DFT results

[r2SCAN] La2Co2Si (space group R-3m), neutral La interstitial, 35-atom cell: electronic density of states near the Fermi level (within about 0.4 eV) = 0.941 states/eV per atom
[OFR2] calcium iridium silver carbide (Ca2IrAgC) (space group P4/mmm, tetragonal): electronic density of states near the Fermi level (within about 0.4 eV) = 0.356 states/eV per atom